{"compound": "Ba2TiSnO6", "space_group": "Fm-3m", "system": "neutral H interstitial, 40-atom cell", "method": "HSE06 hybrid DFT", "calculated widest gap near the Fermi level [eV]": 3.196, "calculated gap between filled and empty levels [eV]": 1.054, "net spin moment of the cell [μB]": 1, "largest spin moment on one atom [μB]": 0.711}
{"compound": "thortveitite (Sc2Si2O7)", "space_group": "C2/m", "system": "Zn substituting for Si, 1 in 8", "method": "PBE0-1/3", "calculated widest gap near the Fermi level [eV]": 3.837, "calculated gap between filled and empty levels [eV]": 3.823, "net spin moment of the cell [μB]": 2, "largest spin moment on one atom [μB]": 0.849}
{"compound": "tetragonal Cu1 In2 Li1 S4", "space_group": "#82", "method": "HSE06 hybrid DFT", "calculated widest gap near the Fermi level [eV]": 1.998, "calculated gap between filled and empty levels [eV]": 1.998}
{"compound": "monoclinic gallium(III) selenide", "space_group": "#12", "system": "neutral Se vacancy (site 1 of 3), 30-atom cell", "method": "r2SCAN+D3(BJ)", "calculated widest gap near the Fermi level [eV]": 1.114, "calculated gap between filled and empty levels [eV]": 1.114, "measured": "undoped Ga2Se3 (phase not stated): band gap 1.9 eV"}
{"compound": "SnGe3O8", "space_group": "C2", "system": "Ga substituting for Ge (site 2 of 2), 1 in 6", "method": "r2SCAN0", "calculated widest gap near the Fermi level [eV]": 3.873, "calculated gap between filled and empty levels [eV]": 1.206, "net spin moment of the cell [μB]": 1, "largest spin moment on one atom [μB]": 0.347}
{"compound": "trigonal Mn1 O6 Ra1 Te1", "space_group": "#149", "system": "neutral Ar at an interstitial site, 27-atom cell", "method": "DD-RSH-CAM", "calculated widest gap near the Fermi level [eV]": 4.678, "calculated gap between filled and empty levels [eV]": 4.678, "net spin moment of the cell [μB]": 9, "largest spin moment on one atom [μB]": 3.020}
{"compound": "monoclinic Pb3 S4 Sn1", "space_group": "#11", "system": "Sb on the Pb site (site 2 of 3), 1 in 12", "method": "r2SCAN+rVV10", "calculated widest gap near the Fermi level [eV]": 0.432, "calculated gap between filled and empty levels [eV]": 0.000}
{"compound": "monoclinic ordered Ga0.625Al0.375Sb", "space_group": "#8", "system": "Ge on the Al site (site 2 of 3), 1 in 6", "method": "HSE06 hybrid DFT", "calculated widest gap near the Fermi level [eV]": 0.227, "calculated gap between filled and empty levels [eV]": 0.000}